Simulation summary

saturated AlN(10-10) with one Al–NH2 bond per topmost Al and one N–H bond per topmost N, band of the C-C stretch of CH3 bonded to C (mixed with the rock of CH3 bonded to C; one mode per cell) at the reacting site after the step N-H* + Hf(NEtMe)4 → N-Hf(NEtMe)3* + HNEtMe, A_cell = 0.9 nm² / r2SCAN+rVV10 (remark: the product may have lower forms) / mean bond distance of the stretching bonds: 1.528 Å
cleavage of fluorine from surface-bound SiF2I, with SiFI and F both staying adsorbed, on Mo3Si(110) terminated by silicon / r2SCAN+rVV10//rev-vdW-DF2 (remark: the same calculation in rev-vdW-DF2 missed its lab check) / activation energy from the adsorbed reactant: 0.88 eV
amorphous phase of In-Ga-Zn-O with 3:2:1 cation stoichiometry, In atom (bonded to 6 O; 3.31 Å from the defect) at interstitial H (charge -1; as a hydroxyl; nearest metals Zn at 2.6 Å, Ga at 2.6 Å, In at 2.8 Å, Ga at 2.9 Å and Zn at 3.3 Å) / HSE06 on r2SCAN geometries (remark: such values missed their lab check, which had only other elements; a learned potential made the glass; metals trap two of the electrons, and in HSE06 such forms are almost never as stable as charge +1; includes a lasting rearrangement of the glass) / C_Q (e²qQ/h) of ¹¹⁵In: -408 MHz
SiGe (F-43m) with 6.25% of the Ge atoms replaced by B (1.5×10²¹ cm⁻³), non-SOC calculation, ordered alloy host at its undoped r2SCAN lattice constants, periodic neutral impurity array / LAK on r2SCAN geometries (remark: not checked against measurements) / Fermi level penetration into the valence band (rigid bands of the pure host, same hole density): 0.442 eV / N(E_F) of the undoped host with rigid bands at the same hole concentration: 5.6e+21 per eV per cm³
the reaction CH3* → CH2* + H* on Si-terminated TaSi2(10-12) / harmonic transition-state theory on optB88-vdW//rev-vdW-DF2 (remark: the same calculation in rev-vdW-DF2 missed its lab check on barriers) / log10 k_fwd (s⁻¹) at 200 °C: 5.8 / log10 k_fwd (s⁻¹) at 300 °C: 7.1 / log10 k_fwd (s⁻¹) at 400 °C: 8.0
N_O in amorphous In-Ga-Zn-O (In:Ga:Zn = 3:1:2), oxygen position formerly bound to gallium (1.80 Å) and indium (2.07, 2.24 Å), electron chemical potential at the CBM, atomic references ½N2 and ½O2 / DD-PBE0 (remark: a learned potential made the glass; not checked against measurements, and a related check on crystals missed; a single hole may be bound too weakly; one site in one model) / ΔE_f (charge 0): 4.62 eV
tetragonal (P42/nmc) Hf0.5Zr0.5O2 with Ge on 6.25% of the cation sites, clamped to the polar phase's (001) plane at +1% biaxial strain, in its own lowest orientation, one quasi-random Hf15Zr15Ge2O64 cell / r2SCAN (remark: the same calculation in r2SCAN+rVV10 missed its lab check; the tetragonal cell is distorted, and is tetragonal only on average) / energy relative to the polar orthorhombic Pca2_1 film: -0.7 meV per formula unit
amorphous SiO2 with 4.1×10¹⁴ OH/cm², reaction Mo(CO)6 → Mo(CO)5* + CO at a full inhibitor layer of 2,2,6,6-tetramethyl-3,5-heptanedione (enol) (bound by Hthd + OH* → C11H19O2* + H2O; 1.4 per nm²), slab cell with a surface area of 1.45 nm² / HSE06-D3(BJ)//r2SCAN+rVV10 (remark: not checked against measurements; one patch of a glass that a learned potential made; the reference layer relaxed to a lower form; the separated products may be too high; the slab has a lower form) / net reaction energy with reactants and products at infinite separation: 0.97 eV